crystal  case  method  remark  smallest-magnitude principal value of the ¹⁷⁷Hf hyperfine tensor [MHz]  intermediate-magnitude principal value of the ¹⁷⁷Hf hyperfine tensor [MHz]  ¹⁷⁷Hf A-tensor eigenvalue of largest magnitude [MHz]
monoclinic HfO2  C_{O}–Zr_{Hf} center, charge +3, spin 1/2, on the O site with 3 Hf at a mean 2.08 Å, about C1 symmetry, nucleus: Hf with 7 O at 2.07 to 2.20 Å, 2.91 Å from the atom with the most spin  HSE06  the isotropic part lacks core polarization  13.1  13.2  18.4